ordered In0.5Ga0.25Al0.25P0.75Sb0.25 in Cm, no. 8
functional: SG4
mixing energy relative to In3AlP3Sb and Ga3AlP3Sb in the R3m structure: 10.70 meV per atom